Simulation summary

## indium phosphide (InP) in P6_3/mmc, No. 194
GFN1-xTB (tight binding) results
highest zone-center phonon frequency of the computed cell: 275.0 cm-1